RhAl (rhodium aluminide) (Pm-3m), interstitial fluorine atom, 1 bar F2 atmosphere, in the absence of compound formation; r2SCAN+rVV10 on rescaled r2SCAN geometries (remark: not checked against measurements); common logarithm of the equilibrium F-to-host atom ratio in solid solution at 100 °C: -15.8; common logarithm of the equilibrium F-to-host atom ratio in solid solution at 400 °C: -10.6; common logarithm of the equilibrium F-to-host atom ratio in solid solution at 800 °C: -8.1
Ag (elemental silver) (Fm-3m), interstitial fluorine atom, 1 bar F2 atmosphere, in the absence of compound formation; RPBE on rescaled r2SCAN geometries (remark: not checked against measurements; beyond the dilute limit, so only a formal value); common logarithm of the equilibrium F-to-host atom ratio in solid solution at 100 °C: 7.0; common logarithm of the equilibrium F-to-host atom ratio in solid solution at 400 °C: 2.1; common logarithm of the equilibrium F-to-host atom ratio in solid solution at 800 °C: -0.1
CoAl (Pm-3m), interstitial F, under 1 bar each of HF and H2, if no compound forms; RPBE on rescaled r2SCAN geometries (remark: not checked against measurements; run without spin, though r2SCAN would give the crystal moments); common logarithm of the equilibrium F-to-host atom ratio in solid solution at 100 °C: -60.6; common logarithm of the equilibrium F-to-host atom ratio in solid solution at 400 °C: -35.4; common logarithm of the equilibrium F-to-host atom ratio in solid solution at 800 °C: -23.6
Ti (P63/mmc), F trapped at a vacancy, vacancies in equilibrium, under 1 bar each of HF and H2, if no compound forms; RPBE on rescaled r2SCAN geometries (remark: not checked against measurements); common logarithm of the equilibrium F-to-host atom ratio in solid solution at 100 °C: -16.9; common logarithm of the equilibrium F-to-host atom ratio in solid solution at 400 °C: -11.0; common logarithm of the equilibrium F-to-host atom ratio in solid solution at 800 °C: -8.2
AlOs (Pm-3m), interstitial fluorine atom, P_HF = P_H2 = 1 bar, solid solution only, compounds not considered; r2SCAN+rVV10 on rescaled r2SCAN geometries (remark: not checked against measurements); common logarithm of the equilibrium F-to-host atom ratio in solid solution at 100 °C: -56.2; common logarithm of the equilibrium F-to-host atom ratio in solid solution at 400 °C: -32.9; common logarithm of the equilibrium F-to-host atom ratio in solid solution at 800 °C: -21.9
PtAl2 (platinum dialuminide) (Fm-3m), interstitial fluorine atom, 1 bar F2 atmosphere, in the absence of compound formation; RPBE on rescaled r2SCAN geometries (remark: not checked against measurements; a lower, broken-up form of the interstitial isn't counted; beyond the dilute limit, so only a formal value); common logarithm of the equilibrium F-to-host atom ratio in solid solution at 100 °C: 14.3; common logarithm of the equilibrium F-to-host atom ratio in solid solution at 400 °C: 6.5; common logarithm of the equilibrium F-to-host atom ratio in solid solution at 800 °C: 2.9
W (wolfram) (Im-3m), interstitial fluorine atom, P_HF = P_H2 = 1 bar, solid solution only, compounds not considered; r2SCAN (remark: not checked against measurements); common logarithm of the equilibrium F-to-host atom ratio in solid solution at 100 °C: -80.8; common logarithm of the equilibrium F-to-host atom ratio in solid solution at 400 °C: -46.7; common logarithm of the equilibrium F-to-host atom ratio in solid solution at 800 °C: -30.9
AuAl2 (Fm-3m), interstitial F, under 1 bar of F2, if no compound forms; RPBE on rescaled r2SCAN geometries (remark: not checked against measurements; beyond the dilute limit, so only a formal value); common logarithm of the equilibrium F-to-host atom ratio in solid solution at 100 °C: 17.1; common logarithm of the equilibrium F-to-host atom ratio in solid solution at 400 °C: 8.1; common logarithm of the equilibrium F-to-host atom ratio in solid solution at 800 °C: 4.0
Ir (iridium) (Fm-3m), F–vacancy complex, vacancies in thermal equilibrium, F2 partial pressure of 1 bar, neglecting compound formation; r2SCAN (remark: not checked against measurements); common logarithm of the equilibrium F-to-host atom ratio in solid solution at 100 °C: -26.4; common logarithm of the equilibrium F-to-host atom ratio in solid solution at 400 °C: -15.9; common logarithm of the equilibrium F-to-host atom ratio in solid solution at 800 °C: -10.9
Co (cobalt metal) (Fm-3m), interstitial fluorine atom, ferromagnetic phase, F2 pressure of 1 bar, in the absence of compound formation; r2SCAN on rescaled RPBE geometries (remark: not checked against measurements; this functional tends to overestimate metals' moments); common logarithm of the equilibrium F-to-host atom ratio in solid solution at 100 °C: -15.7; common logarithm of the equilibrium F-to-host atom ratio in solid solution at 400 °C: -10.6; common logarithm of the equilibrium F-to-host atom ratio in solid solution at 800 °C: -8.2
NiAl (nickel monoaluminide) (Pm-3m), interstitial fluorine atom, P_HF = P_H2 = 1 bar, solid solution only, compounds not considered; PBEsol on rescaled r2SCAN geometries (remark: not checked against measurements); common logarithm of the equilibrium F-to-host atom ratio in solid solution at 100 °C: -44.2; common logarithm of the equilibrium F-to-host atom ratio in solid solution at 400 °C: -26.2; common logarithm of the equilibrium F-to-host atom ratio in solid solution at 800 °C: -17.8
Ni3Al (Pm-3m), interstitial F, under 1 bar of F2, if no compound forms; r2SCAN+rVV10 on rescaled r2SCAN geometries (remark: not checked against measurements; run without spin, though r2SCAN would give the crystal moments); common logarithm of the equilibrium F-to-host atom ratio in solid solution at 100 °C: -14.6; common logarithm of the equilibrium F-to-host atom ratio in solid solution at 400 °C: -10.0; common logarithm of the equilibrium F-to-host atom ratio in solid solution at 800 °C: -7.8
Mo (molybdenum) (Im-3m), F–vacancy complex, equilibrated vacancies, P_HF = P_H2 = 1 bar, provided no compound phase forms; PBEsol on rescaled r2SCAN geometries (remark: not checked against measurements); common logarithm of the equilibrium F-to-host atom ratio in solid solution at 100 °C: -56.7; common logarithm of the equilibrium F-to-host atom ratio in solid solution at 400 °C: -32.9; common logarithm of the equilibrium F-to-host atom ratio in solid solution at 800 °C: -21.8